Computed values

Compound; Space group; Case; Functional; Remark; Result
Pb₂HfRuO₆; P4/mmm, #123; -; r2SCAN; doubtful; "DOS within ~0.2 eV of EF 0.221 states/eV per atom; spin polarization near EF -89.02 %; largest atomic spin magnetic moment 1.181 Bohr magnetons"
hcp Ti; -; -; revPBE; -; "DOS within ~0.2 eV of EF 1.099 states/eV per atom; average electron speed at the Fermi level 2.718 10⁵ m/s"
Nb₂MnB₂; P4/mbm, #127; -; PBE; -; "DOS within ~0.2 eV of EF 0.524 states/eV per atom; spin polarization near EF 30.63 %; largest atomic spin magnetic moment 0.444 Bohr magnetons"
PtCuSn₂; P-3m1, #164; -; r2SCAN+rVV10; -; "DOS within ~0.2 eV of EF 0.310 states/eV per atom; average electron speed at the Fermi level 10.56 10⁵ m/s"
BaAu₄As₂; R-3m, #166; -; revTPSS; -; DOS within ~0.2 eV of EF 0.241 states/eV per atom
SnHgSeTe; Pmm2, #25; -3% strain along [001], no Poisson relaxation; r2SCAN; -; "DOS within ~0.2 eV of EF 0.191 states/eV per atom; average electron speed at the Fermi level 7.356 10⁵ m/s; strain-induced change in total energy 2.389 meV atom⁻¹; stress along the uniaxial loading direction (positive for tension) -0.969 GPa"
Ag2SeP; R-3m; -; PBE; -; "DOS within ~0.2 eV of EF 0.512 states/eV per atom; average electron speed at the Fermi level 6.611 10⁵ m/s"
Sn₂PbSi₅; Cmm2, #35; +2% (001) biaxial strain; PBE; -; DOS within ~0.2 eV of EF 0.071 states/eV per atom
PrMn₃C₂; P6/mmm, #191; -; LDA; doubtful; DOS within ~0.2 eV of EF 1.511 states/eV per atom
Fe₃Co₅; Pmm2, #25; -; PW91; -; "DOS within ~0.2 eV of EF 0.898 states/eV per atom; spin polarization near EF -59.20 %; largest atomic spin magnetic moment 2.600 Bohr magnetons"
Cr₂HfCN₂; I4/mmm, #139; [110], [001] shear strain component = +6.75%; PBE; not the ground state; "DOS within ~0.2 eV of EF 0.539 states/eV per atom; spin polarization near EF 50.60 %; largest atomic spin magnetic moment 2.433 Bohr magnetons; strain-induced change in total energy 17.81 meV atom⁻¹; tangential stress 8.104 GPa"
SrCu₂Sb₂; P4/nmm, #129; -1% (001) biaxial strain; PBEsol; -; "DOS within ~0.2 eV of EF 0.283 states/eV per atom; strain-induced change in total energy 1.394 meV atom⁻¹; average in-plane stress (tensile positive) -0.995 GPa"
WNCl; -; two-dimensional crystal; PBE; -; DOS within ~0.2 eV of EF 0.494 states/eV per atom
Sr2CuO3; Immm; -2.4% biaxial strain in the (001) plane; PBE+D3; -; DOS within ~0.2 eV of EF 0.127 states/eV per atom
GeScInSe₄; I-4m2, #119; -; PBE; -; DOS within ~0.2 eV of EF 0.238 states/eV per atom
NiZnGa₄; C2/m, #12; -2.25% (001) biaxial strain; LAK; -; DOS within ~0.2 eV of EF 0.302 states/eV per atom
IrO₂; -; two-dimensional crystal; r2SCAN; -; "DOS within ~0.2 eV of EF 0.845 states/eV per atom; average in-plane Young's modulus Y2D 136.2 N/m"
delta′-NbN; P63/mmc; at 15 GPa; r2SCAN; -; "DOS within ~0.2 eV of EF 0.173 states/eV per atom; average electron speed at the Fermi level 4.693 10⁵ m/s"
Hf3TiN4; Pmm2; -1.5% uniaxial strain along [001]; vdW-DF; doubtful; DOS within ~0.2 eV of EF 0.293 states/eV per atom
Er₂CuAl₃; R-3m, #166; +0.8% uniaxial strain parallel to [0001]; LDA; -; "DOS within ~0.2 eV of EF 3.934 states/eV per atom; spin polarization near EF -86.33 %; largest atomic spin magnetic moment 2.398 Bohr magnetons; strain-induced change in total energy 0.383 meV atom⁻¹; stress along the uniaxial loading direction (positive for tension) 0.963 GPa"
Co₂VSi; Fm-3m, #225; -; RPBE; -; "DOS within ~0.2 eV of EF 0.797 states/eV per atom; average electron speed at the Fermi level 2.085 10⁵ m/s; spin polarization near EF 74.92 %; largest atomic spin magnetic moment 1.071 Bohr magnetons"
AuSn8Sb; C222; -; PBEsol; -; DOS within ~0.2 eV of EF 0.471 states/eV per atom
CoTe; P6₃/mmc, #194; -; AM05; doubtful; "DOS within ~0.2 eV of EF 0.933 states/eV per atom; average electron speed at the Fermi level 3.023 10⁵ m/s"
TiNbO₄; Cmmm, #65; -; vdW-DF-C09; -; DOS within ~0.2 eV of EF 0.589 states/eV per atom